rVV10 run on monoclinic HfZr3Zn2In5 (No. 6) finished: calculated band gap = 0.0 eV
DFT-r2SCAN run on Mg10SeSTe8 (C222) finished: calculated band gap = 2.8 eV
HISS run on tetragonal Au2AgAl (No. 123), (110) facet, slab thickness = 4.4 Å finished: calculated band gap = 0.0 eV
HSE06+D3 run on tetragonal CaHI (calcium hydride iodide) (No. 129), freestanding sheet, thickness 1 layer finished: calculated band gap = 4.9 eV
HSE03 run on tetragonal TaZn (No. 129) finished: calculated band gap = 0.0 eV
vdW-DF2 run on orthorhombic Zr6RuPt2Si6 (No. 71) finished: calculated band gap = 0.0 eV
PBEsol+DMFT run on monoclinic Ni3AgSn2Sb (No. 8) finished: calculated band gap = 0.0 eV
DFT-r2SCAN run on cubic TaIrZn2 (No. 216), (110) facet, slab thickness = 13.1 Å finished: calculated band gap = 0.0 eV